ZnTe in F-43m, at 4 GPa / PET-OMat-S (machine-learned potential) / mean lattice thermal conductivity at 300 K: 17.46 W/(m K) / mean lattice thermal conductivity at 300 K with a single isotope of each element: 18.37 W/(m K) [experiment: ZnTe (F-43m) at ambient pressure: thermal conductivity 0.18 W/(cm K), or 18 W/(m K) (300 K, lattice part)]
AlPd2Y in R-3m / DFT-r2SCAN / calculated band gap: 0.00 eV